First-principles data

- InSb(110) surface without adsorbates, reaction AsH2C(CH3)3(g) → AsHC(CH3)3* + H* (dissociative adsorption; AsHC(CH3)3 goes to the In atom and H to the Sb atom) at two bonded surface atoms (bare In and bare Sb), 1.80 nm² cell: r2SCAN+rVV10 Bader charge of the reacting Sb atom at the transition state -0.36 e, Bader charge of the reacting In atom at the transition state 0.53 e, Bader charge of the reacting As atom at the transition state 0.29 e, Bader charge of the reacting H atom at the transition state -0.11 e
- GaSb(110) surface without adsorbates, reaction AsH3(g) → AsH2* + H* (dissociative adsorption; AsH2 goes to the Ga atom and H to the Sb atom) at two bonded surface atoms (bare Ga and bare Sb), 1.58 nm² cell: r2SCAN+rVV10 Bader charge of the reacting Sb atom at the transition state -0.17 e, Bader charge of the reacting Ga atom at the transition state 0.45 e, Bader charge of the reacting As atom at the transition state 0.38 e, Bader charge of the reacting H atom at the transition state -0.24 e